Simulation summary

Task: estimate the TPSS result for Hf₂InC MAX phase (at p = 12 GPa).
Answer: DOS within ~0.2 eV of E_F 0.244 states/eV per atom

Task: estimate the HISS+SOC result for AlB₃AsSb₃ in Pmm2, No. 25.
Answer: calculated band gap 1.3 eV

Task: estimate the r2SCAN+SOC result for CrHfAs₂ (chromium hafnium arsenide) in P3̄m1, No. 164 (under biaxial strain of -2% in the (0001) plane).
Answer: magnetization M 0.0 Bohr magnetons per atom

Task: estimate the GFN1-xTB (tight binding) result for ordered In₀.₂Ga₀.₈P in R3m, No. 160 (ε_[0001] = +1%, uniaxial).
Answer: elastic strain energy 0.874 meV per atom and σ (uniaxial, tension positive) 1.218 GPa

Q: What does MS-B86bl give for CaPd₂Pt₂Ag intermetallic in Imm2, No. 44?
A: The DOS within ~0.2 eV of E_F is 0.575 states/eV per atom.

Task: estimate the DFT-HSE06 result for Ta₄Re intermetallic in R3̄m, No. 166.
Answer: DOS within ~0.2 eV of E_F 0.685 states/eV per atom, shear modulus (VRH average) 82.14 GPa, isotropic Young's modulus in the Voigt–Reuss–Hill (VRH) scheme 221.1 GPa, c11 329.8 GPa, c12 202.7 GPa and c13 174.6 GPa

Task: estimate the DFT-r2SCAN result for BiSb₃S₄O₄ in Amm2, No. 38.
Answer: formation energy from the elements -0.8 eV atom⁻¹

Task: estimate the DFT (LDA) result for MnAl intermetallic in Pm3̄m, No. 221 (under biaxial strain of -0.8% in the (110) plane).
Answer: V/N 12 Å³/atom